First-principles data

| Formula | Functional | Remark | d_min(Pt–Si), adsorbate Pt to surface Si [angstrom] | Shortest Pt_ads–Pt_surf distance [angstrom] | Maximum Pt-C bond length within the adsorbate [angstrom] | Maximum C-H bond length within the adsorbate [angstrom] | Internal C-O bond length of the adsorbate [angstrom] |
|---|---|---|---|---|---|---|---|
| Pt(CH3)(CO)* on Si-terminated PtSi(011) (setting with b < a < c) | rev-vdW-DF2 | a pose with a barely broken bond is lower; some starts fell apart, so it may be short-lived | 2.36 | 2.79 | 2.14 | 1.10 | 1.15 |